DFT results

compound, symmetry, system, method, result, lab value
Ni3Ti2ZrAs, P1, no spin, r²SCAN, calculated band gap 0.00 eV, -
FeCsO2, I-42d, -, HSE, calculated smallest direct gap 4.87 eV; calculated density 4.94 g/cm^3; energy relative to the most stable decomposition products -116 meV per atom, -
V2Ti4Al2Sr7As2O17, I4/mmm, -, r²SCAN, enthalpy of formation -3.01 eV/atom, -
SnGd2O5, R3m, -, r2SCAN+rVV10, volume 13.4 Å3/atom, -
GaInSrO4, Pmn21, -, r²SCAN, net magnetic moment μ 0.00 μ_B/atom, -
Fe3YSi2, P63/mmc, -, r²SCAN, volume 15.0 Å3/atom, -
CrNiSi, Pnma, -, GGA-PBEsol, calculated density 6.63 g/cm^3; energy relative to the most stable decomposition products 108 meV per atom; Fermi-level density of states 0.58 per eV per atom, -
Sn2CrHf, Pmma, no spin, r²SCAN, enthalpy of formation 0.45 eV/atom, -
NbS3-HP, P21/m, -, r2SCAN+rVV10, volume 18.5 Å3/atom, -
WMn2Ba8Li2Te3O24, R3m, -, r2SCAN+U, site magnetic moment (max.) 4.19 μ_B; Js 0.00 T; energy advantage of parallel spin alignment over the best alternative arrangement -8 meV per magnetic atom, -
AgInO5As, P-1, -, HSE06+D3, calculated smallest direct gap 2.41 eV; calculated density 6.25 g/cm^3, -
Mn6CN2, Pnnm, -, r2SCAN+rVV10, volume 10.8 Å3/atom, -
PrB2O4Cl, P21, -, r2SCAN+rVV10, calculated density 4.12 g/cm^3; energy relative to the most stable decomposition products 32 meV per atom, -
Hf2NiO6, P2/c, -, r2SCAN+U, net magnetic moment μ 0.00 μ_B/atom, -
Zn3Cd2Se5, I-4m2, -, r²SCAN, bulk elastic modulus 59 GPa, -
SnHfCo2O6, R3, -, r2SCAN+U+rVV10, enthalpy of formation -2.18 eV/atom, -
Sc2Si, I4/mmm, -, r²SCAN, calculated density 3.21 g/cm^3; energy relative to the most stable decomposition products 70 meV per atom; cohesive energy 4.89 eV/atom; Fermi-level density of states 0.73 per eV per atom, -
WMo3N6, C2/m, -, r²SCAN, net magnetic moment μ 0.00 μ_B/atom, -
NiW3, Pm-3n, -, r²SCAN, calculated density 17.36 g/cm^3; energy relative to the most stable decomposition products 196 meV per atom; cohesive energy 6.97 eV/atom; Fermi-level density of states 0.99 per eV per atom, -
Al2BeSiN4(010) slab, Pc, -, r²SCAN, surface formation energy 1.87 J/m^2, -
TlGaSe2, I4/mcm, -, DD-r2SCANH with spin-orbit coupling, calculated band gap 1.03 eV, "TlGaSe2 (monoclinic, C2/c): band gap = 1.95 eV (indirect)"
Fe3O4, Imma, -, r2SCAN+U, Js 0.61 T; energy advantage of parallel spin alignment over the best alternative arrangement -179 meV per magnetic atom, Fe3O4 (Fd-3m): saturation magnetisation = 0.603 T (bulk value)
CuBi2Cs3S5, P2/c, -, r2SCANh, volume 32.0 Å3/atom, -
Al2ScYO6, I41/a, -, r²SCAN, rigidity modulus 97 GPa; modulus of elasticity 245 GPa, -